First-principles data

[a dielectric-dependent hybrid + SOC] SrHfO3/KTaxNb1−xO3 (x = 0.5) heterostructure on a (001) SrHfO3 substrate (remark: this method failed a lab check: barrier for electrons): electron barrier from the first layer into the second = -2.73 eV
[r2SCAN+rVV10 with HSE06 band edges] hexagonal Mg(0001)/rhombohedral BiAlO3(11-20) (remark: this method failed a lab check: a barrier's change between two metals on one substrate): electron barrier = 0.460 eV, hole barrier = 3.22 eV
[r2SCAN+rVV10 with HSE06 band edges] rhombohedral Ni3S2(21-31)/orthorhombic Si2N2O(110) (remark: this method failed a lab check: a barrier's change between two metals on one substrate): electron barrier = 4.54 eV, hole barrier = 2.11 eV
[r2SCAN+rVV10] cubic Co2MnSi(110) grown on tetragonal ZnSnP2(110): shortest distance across = 2.17 Å, interface dipole = 0.359 eV
[r2SCAN+rVV10 with HSE06 band edges] rhombohedral RbLuS2(10-14)/trigonal SnS2(0001): valence offset (film less substrate) = 1.75 eV, conduction offset (film less substrate) = 2.70 eV
[r2SCAN+rVV10] Ga8BiAs7 in F-43m: work of adhesion to Mg(0001) by r2SCAN+rVV10 = 0.98 J/m², energy of the interface with Mg(0001) by r2SCAN+rVV10 = 0.61 J/m², wetting ratio with Mg(0001) by r2SCAN+rVV10 = 0.689
[r2SCAN+rVV10 with HSE06 band edges] Fm-3m ScB12(100) on I4/mmm BaO2(001) (remark: this method failed a lab check: a barrier's change between two metals on one substrate): electron barrier = 0.626 eV, hole barrier = 3.23 eV
[r²SCAN] Li2Sr2Sn3 in Cmcm, orthorhombic: magnetic moment = 0.00 μB/atom
[r²SCAN] Si(001)/Sr interface: interface energy = -0.511 J/m²
[r2SCAN+rVV10] interface between Ni(111) and Ta2O5(100) (B-type pentoxide structure): spacing = 1.67 Å
[r2SCAN+rVV10] Fm-3m NbC(100) on Fm-3m Au(110), fit 2: work of separation = 1.82 J/m², shortest distance across = 2.31 Å, contact potential = -1.43 eV
[r2SCAN+rVV10] hexagonal Nb2AlC(0001) grown on α-SrTa2O6(100) (remark: this method failed a lab check: work of separation): work of separation = 1.80 J/m²
[r2SCAN+rVV10 with HSE06 band edges] trigonal Mg4Ta2O9(0001)/cubic AlSb(111)A, fit 2: valence offset (film less substrate) = -4.16 eV, conduction offset (film less substrate) = 0.173 eV
[r2SCAN+rVV10] orthorhombic YGe(010) grown on cuprite Cu2O(110): shortest distance across = 1.99 Å, interface dipole = -1.10 eV
[r2SCAN+rVV10 with HSE06 band edges] 1L-WSSe (Se side down)/TiTe2 (remark: this method failed a lab check: a barrier's change between two contacts, against spectra): electron barrier = 1.61 eV, hole barrier = 0.318 eV
[r2SCAN+rVV10 with HSE06 band edges] P63/mmc Pr(0001) on P-3m1 La2O3(0001) (remark: this method failed a lab check: a barrier's change between two metals on one substrate; 4f levels left out): electron barrier = 0.928 eV, hole barrier = 4.35 eV